First-principles data

rev-vdW-DF2 on r2SCAN+rVV10 geometries predicts that the reaction Si-CH3 + HBr → Si-Br + CH4 of one molecule with one Si-CH3 bond in porous organosilicate glass (SiCOH) with two methyl groups to three Si (modelled as Si27C18O45H54) (at one 1.84 Å bond picked as typical, with the attacked Si bonded to 3 O and 1 C, and the leaving C to 3 H and 1 Si at angles of 110°, 111° and 112° to the bond) (remark: the same calculation in r2SCAN+rVV10 missed its lab check on reaction energies; the glass is a bond-switching model) has a reaction energy (from the free gas and the empty glass, with the by-product removed to the gas, negative if favourable) of -0.95 eV.
r2SCAN+rVV10//rev-vdW-DF2 predicts that the H2O2* → 2 OH* step on Mo(110) bearing an adlayer of 4.5 N(CH3)2/nm² (surface cell area 1.12 nm²) (remark: the same calculation in rev-vdW-DF2 missed its lab check on clean surfaces' barriers; the layer rearranges into a higher form than its reference, and a lower one may exist; any barrier to entering the layer is left out; only an estimate, as no saddle converged) has an energy of the transition state relative to the gas-phase reactant of -0.40 eV.
PBE0-D3(BJ)/SMD//B3LYP-D4 predicts that HF2⁻-mediated Si–Ge bond scission in the SiGe model cluster Si(GeH3)(OH)2-GeH3 in water (6 added explicit waters, c(etchant) = 1 mol/L, along the associative path) (remark: this method missed its lab check; the change with temperature is unreliable; ωB97M-V's barriers for Ge and SiGe are far above those from measured etch rates) has a log10 of the Eyring rate per bond in s⁻¹ (80 °C, 1 mol/L of etchant) of 3.9.
DFT-PBEsol predicts that antipolar orthorhombic (Pbca) Hf0.5Zr0.5O2 with Sc on 6.25% of the cation sites and P on 6.25% of the cation sites (stress-free, one quasi-random Hf14Zr14Sc2P2O64 cell) (remark: not checked against measurements) has an energy relative to the polar Pca21 phase of 18.2 meV per formula unit.
HSE06 on r2SCAN geometries gives an O atom (bonded to 4 Zn; 2.57 Å from the defect) at an O vacancy holding one H (charge -1; as H on metal; the missing O was bonded to 1 Ga and 2 Zn; nearest metals Zn at 1.4 Å, Ga at 1.8 Å, Zn at 2.0 Å, Zn at 3.4 Å and In at 3.6 Å) in amorphous InGaZnO_x (In/Ga/Zn molar ratio 1/1/4) (remark: such values missed their lab check; a learned potential made the glass; it may ionize in a larger cell; metals trap two of the electrons, and in HSE06 such forms are almost never as stable as charge +1) a quadrupole coupling C_Q of ¹⁷O of -1.33 MHz.
PBEsol on HSE06 geometries predicts that a complex of substitutional aluminum on the hafnium site and substitutional tungsten on the hafnium site in monoclinic hafnia (charge 0, spin 1/2, about C1 symmetry, nucleus: O with 1 W at 1.99 Å and 2 Hf at 2.09 to 2.15 Å, 1.99 Å from the atom with the most spin) has an isotropic ¹⁷O hyperfine coupling a of -0.15 MHz, an axial ¹⁷O hyperfine coupling b (A∥ = a + 2b) of -4.27 MHz, a quadrupole coupling eQVzz/h of ¹⁷O of -2.59 MHz and a net spin on the atom (in its Voronoi cell) of 0.035 electrons.
PW6B95-D3(BJ)//ωB97X-D3(BJ) gives the gas-phase abstraction W((CH3)3CN)2(N(CH3)2)2 + OH → W((CH3)3CN)2(CH3NCH2)(N(CH3)2) + H2O (remark: the same calculation in ωB97M-V missed its lab check on transition metals' reaction enthalpies) a reaction enthalpy at 298 K of -119.1 kJ/mol.
DD-PBE0 gives interstitial H in amorphous In-Sn oxide (In:Sn = 9:1) (mean over sites) (remark: a learned potential made the glass; leaves out levels buried in the valence band, so may be too shallow) a filled Kohn-Sham level of H relative to the conduction band minimum (charge -1) of -2.05 eV.
PBEsol on HSE06 geometries predicts that a complex of substitutional aluminum on the silicon site and nitrogen on the oxygen site in sinoite (disilicon dinitride oxide) (charge 0, spin 1, about C1 symmetry, nucleus: Al with 4 N at 1.78 to 1.88 Å, part of the defect, 1.88 Å from the atom with the most spin) has a quadrupole coupling eQVzz/h of ²⁷Al of 9.58 MHz and a net spin on the atom (in its Voronoi cell) of -0.002 electrons.
HSE06 ΔSCF gives a Si atom (bonded to 1 O at 1.65 Å and 3 Si at 2.33 to 2.38 Å; bonded to the added O; 0.8 Å into the Si from the interface) at interstitial O (charge 0; 0.7 Å into the Si from the interface) in a stack of Si(110) with an overlayer of SiO2 (remark: atoms' shifts narrowly missed their lab check; one small model of the interface; the frozen core made Si's shifts 12% too large in test molecules) a core-level Si 2p binding-energy shift (relative to the same atom without the defect) of 0.75 eV.
RPBE//r2SCAN+rVV10 predicts that the etch step CF3I(g) → CF3 (on 1 Si) + I (on 1 Si) (CF3I breaking its C-I bond) on 2×2 Si(111) (adatoms plus rest atoms), clean (1.54 nm² surface cell) (remark: not checked against measurements) has an activation barrier (from the adsorbed state) of 0.44 eV, a transition-state energy (relative to the separated reactants) of 0.26 eV and a reverse barrier of 2.66 eV.
RPBE ΔSCF on r2SCAN+rVV10 geometries gives a C atom (in a molecule with no bond to the surface; bonded to 3 H and O) of intact adsorbed SiMe3(OMe) on (2×2)-O/Ru(0001) (0.25 ML, hcp hollow) (coverage 0.99 × 10¹⁴ cm⁻²) (remark: not checked against measurements) a core-level C 1s binding-energy shift (relative to C bonded to 3 H and O in gaseous SiMe3(OMe), after adding the adsorbate-free surface's work function) of -0.92 eV.
HSEsol gives a complex of substitutional gallium on the germanium site and substitutional silicon on the germanium site in rutile germania in No. 136 (most favourable atomic arrangement for each defect charge) (remark: the supercell may bias an open shell's anisotropy; not checked against measurements) a lowest principal value of the elastic dipole (positive if it expands the crystal) (charge +1, Fermi level at the valence band top) of -5.6 eV, a middle principal value of the elastic dipole (positive if it expands the crystal) (charge +1, Fermi level at the valence band top) of 0.2 eV and a highest principal value of the elastic dipole (positive if it expands the crystal) (charge +1, Fermi level at the valence band top) of 7.4 eV.
hybrid DFT (HSE06) gives an O vacancy with added H near the interface of HfO2 on Ge(001) (0.4 Å into the amorphous HfO2 from interface 1, the upper (001) face of Ge against HfO2) (remark: one site in one model; includes a wider rearrangement of the stack; not checked against measurements) a binding energy (positive if bound) relative to interstitial H 1.4 Å into the amorphous HfO2 (Fermi level at the VBM of Ge) of 0.47 eV.
r2SCAN+rVV10 with HSE06 band edges predicts that Nb on Cd's site in zinc-blende CdTe in F-43m (remark: a charge may not be stable; such peaks were too low in GaN) has an emission peak if radiative (electron capture at charge +2) of 1.22 eV.
ωB97M-V/SMD//B3LYP-D4 with 12 explicit outer waters gives [Au(C2H8N2)2]3+ (solvent: water) (square planar, singlet, ligand bound by 4 amine N; ligand, in any protonation state: ethylenediamine) a total intrinsic atomic orbital charge on the outer waters of 0.48 e.
LC-ωPBE-D3(BJ)/SMD//B3LYP-D4 predicts that acid hydrolysis of the Sn–N bond by aqueous H3O⁺ in the Sn(OH)3-NHSn(OH)3 cluster model of an oxidized tin nitride surface (explicit solvation by 3 extra waters, 1 molar etchant, hydrolytic mechanism) (remark: this method missed its lab check; the change with temperature is unreliable; rough, as its top isn't a saddle; the metal has fewer neighbors than in many solids, so may react far more easily than its film; the metal may hold too few waters; ωB97M-V's barriers on metals are below measured ones; forms with a further bridge, which can be much lower, were left out) has a log10 of the Eyring rate per bond in s⁻¹ (80 °C, 1 mol/L of etchant) of 2.8 and a log10 of the Eyring rate per bond in s⁻¹ (160 °C, 1 mol/L of etchant) of 4.6.
DFT (r2SCAN) predicts that an isolated 0.48 nm thick (110) slab of ScAl in No. 221 (thickness of 2 atomic planes) has a density of states at the Fermi level of 0.797 states/(eV atom).
PBEsol on HSE06 geometries gives a complex of substitutional carbon on the oxygen site and substitutional carbon on the oxygen site in β-gallium(III) oxide in No. 12 (charge +1, spin 1/2, on the O site with 3 Ga at a mean 1.91 Å and the O site with 3 Ga at a mean 1.91 Å, about Ci symmetry, nucleus: O with 3 Ga at 1.81 to 1.95 Å, 3.36 Å from the atom with the most spin, mean of 2 alike) an isotropic ¹⁷O hyperfine coupling a of -8.95 MHz, an axial ¹⁷O hyperfine coupling b (A∥ = a + 2b) of -3.04 MHz, a quadrupole coupling eQVzz/h of ¹⁷O of 6.65 MHz and a net spin on the atom (in its Voronoi cell) of 0.018 electrons.
LAK on r2SCAN geometries gives an O atom (bonded to 3 In and 1 Zn; 2.14 Å from the defect) at an O vacancy (charge +2; the missing O was bonded to 3 In and 1 Zn; nearest metals In at 2.0 Å, Zn at 2.2 Å, In at 2.4 Å, In at 2.5 Å and In at 3.5 Å) in amorphous In-Zn oxide (In:Zn = 1:1) (remark: such values missed their lab check; a learned potential made the glass) a quadrupole coupling C_Q of ¹⁷O of -3.06 MHz.
r2SCAN molecular dynamics gives one impact of a neutral 35 eV Ar atom on pristine amorphous Al2O3 surface (perpendicular incidence, aimed at a spot 0.1 Å from the uppermost Al, trajectory missing an Al 0.5 Å below the top by 0.10 Å and an O at the top by 1.69 Å, substrate temperature 0 K) (remark: one trajectory, not a mean; a learned potential made the glass) a kinetic energy of the atoms that stay (at the run's end, after 239 fs) of 12.25 eV, a gain in potential energy (at the run's end, after 239 fs) of 11.23 eV and an energy carried off by the damping that stands for the surrounding solid (at the run's end, after 239 fs) of 10.54 eV.
RPBE//rev-vdW-DF2 gives the reaction HCl* → Cl* + H* on Ni-terminated δ-Ni2Si(100) (axes b < a < c) precovered with 5.7 Cl per nm² (surface cell area 1.05 nm²) (remark: the clean surface's value is doubtful) an energy of the transition state less that on the clean surface, both relative to the gas of 0.19 eV.
DFT (r2SCAN) predicts that In2O3 (Ia-3) with Cl on 1.04% of the O sites (4.8×10²⁰ cm⁻³) (periodic array of neutral dopants, at the undoped r2SCAN lattice, site symmetry 1) (remark: not checked against measurements) has a mean nearest-neighbor distance of Cl of 2.519 Å, a shortest nearest-neighbor distance of Cl of 2.406 Å, a longest nearest-neighbor distance of Cl of 2.646 Å, a displacement of Cl from the lattice site of 0.32 Å and a mean nearest-neighbor distance of the replaced atom in the undoped host of 2.188 Å.
RPBE on r2SCAN geometries predicts that an additional yttrium atom in the amorphous Ru70Ta30 matrix (seeded in the largest open-volume sites and relaxed, site-averaged) (remark: the same calculation in r2SCAN missed its lab check; a learned potential made the glass; single hops understate the barrier to diffusion) has a barrier of the easiest single hop of 1.77 eV.